Calculated properties

When Zr3O [R-3] is calculated with DFT-r2SCAN, the magnetization M is 0.00 μB per atom.
We ran DFT-r2SCAN on rhombohedral Ru4VTiGe2 [R-3m, rhombohedral] and found that its atomic volume is 13.6 A^3/atom.